Computed values

Calculations on the reaction NH3(g) → N(surface) + 3/2 H2(g) on Ru(0001) surface carrying 11.9 adsorbed nitrogen atoms per nm², with no termination before adsorption (0.76 nm² cell) with RPBE//r2SCAN+rVV10 (remark: r2SCAN+rVV10 missed its lab check; a rebuilt layer, which a real surface needn't reach) yield a mean reaction energy (from zero up to this coverage) of 1.00 eV.